Computed values

| crystal | space group | system | functional | remark | result |
|---|---|---|---|---|---|
| GaAu3Ba2 | Pmm2, no. 25 | - | HSE12 | - | density of states within about 0.2 eV of the Fermi level 0.446 states/eV per atom |
| Co4Cu3Ge2 | P-3m1, no. 164 | - | HISS | - | density of states within about 0.2 eV of the Fermi level 0.224 states/eV per atom; spin polarisation near the Fermi level -13.20 %; largest spin moment on one atom 1.967 μB |
| BiSO | I4/mmm, no. 139 | - | hybrid DFT (HSE06) | doubtful: it includes the strain energy of another functional's geometry | formation energy -0.8 eV per atom |
| HgTe | P4_2/mnm, no. 136 | (001) biaxial strain, ε = +1.5% | DFT (PBEsol) | - | energy relative to the unstrained cell 2.600 meV/atom; mean in-plane stress, positive in tension 0.760 GPa |